DFT results

[r²SCAN+rVV10] rhombohedral TlTbTe2 (R-3m) (remark: 4f moments left out): net magnetization = 0.00 μB/atom
[r2SCAN meta-GGA] triclinic CsKTeI4 (P-1): net magnetization = 0.00 μB/atom
[DFT (PBE)] PtAuZn2 (P4/mmm): net magnetization = 0.00 μB/atom
[r2SCAN meta-GGA] orthorhombic Cs2PtAs2 (Pnma): net magnetization = 0.00 μB/atom
[r2SCAN meta-GGA] rhombohedral BeV4N5 (R3m) (remark: the magnetic order is undecided): net magnetization = 0.08 μB/atom
[r²SCAN+U] MgMoO2(SeO4) (P21212): net magnetization = 0.00 μB/atom
[DFT (PBE)] tetragonal MgMn3O4 (P-4m2): net magnetization = 0.00 μB/atom
[DFT (PBE)] monoclinic NaCr3Se5 (Cm): net magnetization = 1.00 μB/atom
[r2SCAN meta-GGA] monoclinic LiOH·H2O (C2/m): net magnetization = 0.00 μB/atom
[r²SCAN+rVV10] Li2RhCdIn (R3m): net magnetization = 0.00 μB/atom
[r2SCAN meta-GGA] triclinic Li3AsF6 (P-1): net magnetization = 0.00 μB/atom
[DFT (PBE)] orthorhombic WFeP (Pnma): net magnetization = 0.00 μB/atom
[r²SCAN+rVV10] monoclinic PdSeS (Pc): net magnetization = 0.00 μB/atom
[r2SCAN meta-GGA] NaZn2InSe4 (I-4): net magnetization = 0.00 μB/atom
[r²SCAN+U] rhombohedral Ba4Co2O3(PO4)2 (R-3m): net magnetization = 0.00 μB/atom
[r²SCAN+rVV10] triclinic Hf2NbO6Br (P1): net magnetization = 0.00 μB/atom
[DFT (PBEsol)] A15 Zr3Au (Pm-3n): net magnetization = 0.00 μB/atom
[r2SCAN meta-GGA] monoclinic Sr2LuAsO6 (C2/m): net magnetization = 0.00 μB/atom
[r2SCAN meta-GGA] hexagonal Y2Co2Ni15 (P63/mmc): net magnetization = 0.60 μB/atom
[r²SCAN+U] monoclinic ScWO4 (P21/c): net magnetization = 0.00 μB/atom
[r2SCAN meta-GGA] CuHCl2F (Pnma) (remark: the magnetic order is undecided): net magnetization = 0.20 μB/atom
[r2SCAN meta-GGA] K2SnF6 (P-3m1): net magnetization = 0.00 μB/atom
[r²SCANh] rhombohedral Ra2LaBiO6 (R-3): net magnetization = 0.00 μB/atom
[HSE06 hybrid DFT] monoclinic BaGeH3 (C2/m): net magnetization = 0.00 μB/atom